Task: estimate the LDA result for titanium nickel germanide (TiNi3Ge2) (P63/mmc, hexagonal) ([0001] axis strained uniaxially by -2.4%).
Answer: computed E_gap 0.0 eV

Q: What does rVV10+SOC give for C32H22CuN8O4S4 (P1, triclinic) (remark: doubtful)?
A: The effective mass of electrons is 2.74 m_e.

Q: What does PBEsol+DMFT give for chromium boride (CrB2) (R-3m, rhombohedral) ((10-10) in-plane biaxial strain of +2.4%)?
A: The largest long-lived d-shell local moment in the paramagnetic state is 0.190 Bohr magnetons, the largest equal-time local magnetic moment of any d shell is 1.887 Bohr magnetons and the ratio of the quasiparticle effective mass to the band mass is 1.237.

Q: What does r²SCAN give for CsZnP (P-6m2)?
A: The elastic stiffness coefficient c33 is 65.50 GPa, the elastic stiffness coefficient c44 is 15.48 GPa, the VRH Poisson's ratio is 0.226, the aggregate compressional wave velocity VP is 4.016 km/s, the transverse elastic wave velocity in the polycrystal is 2.389 km/s and the Debye temperature ΘD from the average sound velocity is 258.6 K.

Task: estimate the optPBE-vdW result for Mg3YTe4 (Cmmm).
Answer: DOS within ~0.2 eV of EF 0.407 states/eV per atom

Task: estimate the GGA-PBEsol result for potassium molybdenum fluoride (K2MoF6) (P-3m1, trigonal) (remark: doubtful: two programs disagree under PBEsol).
Answer: optical extinction coefficient at a wavelength of 193 nm 0.725

Q: What does N12 give for titanium vanadium cobalt germanide (TiV3Co4Ge4) (Pm, monoclinic)?
A: The formation enthalpy is -0.6 eV per atom.

Q: What does GW (G₀W₀@r²SCAN) give for ordered Al0.5Ga0.5NbO4 (Cm, monoclinic) (+1% uniaxial deformation along [001], cell otherwise fixed)?
A: The computed direct gap Eg,dir is 5.812 eV.

Task: estimate the GGA-PBEsol result for Ti8CoPd3 (P4/mmm) (+3% biaxial strain in the (110) plane).
Answer: lattice parameter a 3.038 Å, c-axis lattice parameter 20.27 Å, density 6.767 g/cm³, average nearest-neighbor distance ⟨dNN⟩ 2.654 Å, minimum distance from Co to its nearest neighbors 2.548 Å and distance from Co to its farthest first-shell neighbor 2.653 Å

Q: What does HSE give for cadmium scandium tin oxide (CdSc2SnO6) (R3, rhombohedral) ([0001] axis strained uniaxially by +0.5%)?
A: The computed direct gap Eg,dir is 4.281 eV and the median optical transition energy is 9.433 eV.

Q: What does GGA-PBEsol give for the Hf-Rh compound Hf5Rh (C2/m, monoclinic) (constrained to the Ta5Rh lattice)?
A: The DOS within ~0.2 eV of EF is 1.142 states/eV per atom.

Q: What does rVV10 give for C14H8S6 (P21/c, monoclinic) (pressure: 2 GPa)?
A: The effective mass of electrons is 1.82 m_e.

Task: estimate the PET-OMAD-S (machine-learned potential) result for W2Co2NiRh (C2) (+1.6% biaxial strain in the (001) plane).
Answer: mean atomic volume 13 Å³ per atom

Task: estimate the r²SCAN result for BaCdBiF (P4/nmm).
Answer: bulk modulus K 40 GPa

Task: estimate the r²SCAN+rVV10 result for Sc3CoAg2 (Cmmm) (+2.4% biaxial strain in the (001) plane).
Answer: DOS within ~0.4 eV of EF 0.723 states/eV per atom, strain energy 8.317 meV atom⁻¹ and average of the two in-plane principal stresses (tension taken as positive) 3.077 GPa

Task: estimate the LDA result for a 2D sheet of tin sulfide (SnS2) (in-plane εxx = εyy = +1.2%) (remark: without LO-TO splitting).
Answer: highest-frequency Γ mode without LO–TO splitting 352 cm^-1

Q: What does r²SCAN give for ordered Cs2Tl2Te2Se0.5S0.5 (P-1, triclinic) ((001) in-plane biaxial strain of -2.25%)?
A: The strain energy is 3.152 meV atom⁻¹ and the average of the two in-plane principal stresses (tension taken as positive) is -0.503 GPa.

Q: What does OFR2 give for strontium lead telluride (SrPb2Te3) (P-3m1, trigonal)?
A: The computed direct gap Eg,dir is 1.390 eV.

Q: What does LDA give for niobium molybdenum silicide (Nb5MoSi2) (P-4m2, tetragonal)?
A: The DOS within ~0.2 eV of EF is 0.983 states/eV per atom.

Task: estimate the MACE-MPA-0 (machine-learned potential) result for ordered TlAlSe1.5S0.5 (Pm, monoclinic) (remark: without LO-TO splitting).
Answer: highest-frequency Γ mode without LO–TO splitting 446 cm^-1

Q: What does GGA-PBEsol give for VCrFe4 (F-43m) (remark: doubtful)?
A: The elastic stiffness coefficient c44 is 150.3 GPa, the maximum atom-resolved spin moment is 1.928 Bohr magnetons, the VRH Poisson's ratio is 0.224, the aggregate compressional wave velocity VP is 6.881 km/s, the transverse elastic wave velocity in the polycrystal is 4.106 km/s and the Debye temperature ΘD from the average sound velocity is 605.5 K.

Q: What does r²SCAN give for RuO2 (P42/mnm) (+2.25% shear strain between [100] and [001])?
A: The average nearest-neighbor distance ⟨dNN⟩ is 1.936 Å, the minimum distance from O to its nearest neighbors is 1.936 Å and the distance from O to its farthest first-shell neighbor is 1.993 Å.

Task: estimate the PBEsol+D3 result for SnPTe3 (R-3, rhombohedral) (remark: doubtful: it includes the strain energy of another functional's geometry).
Answer: formation enthalpy 0.1 eV per atom

Q: What does PBEsol+SOC give for ZrRe2Pd9 (P4/mmm) (remark: doubtful)?
A: The computed E_gap is 0.0 eV.